DFT results

At the hybrid DFT (HSE06) level, TiPt4Al in Cmmm (+3% biaxial strain in the (001) plane, other dimensions held) shows a lowest optical-branch frequency at the BZ center (negative for an imaginary mode) of 45.96 cm^-1.

At the DFT (r2SCAN) level, Mg2Hf2GeO8 in C2 shows a lowest optical-branch frequency at the BZ center (negative for an imaginary mode) of 94.48 cm^-1, a direction-averaged optical dielectric constant of 3.572 and a zero-frequency electronic refractive index (directional average) of 1.890.

At the PET-OMat-S (machine-learned potential) level, Cs2ZnSnTe4 in I-42m shows a lowest optical-branch frequency at the BZ center (negative for an imaginary mode) of 32.06 cm^-1.

At the DFT (r2SCAN) level, RbNaTeCl6 in P312 (-3.6% [1-100] uniaxial strain, lateral dimensions fixed) shows a lowest optical-branch frequency at the BZ center (negative for an imaginary mode) of 14.41 cm^-1, a direction-averaged optical dielectric constant of 2.835 and a zero-frequency electronic refractive index (directional average) of 1.684.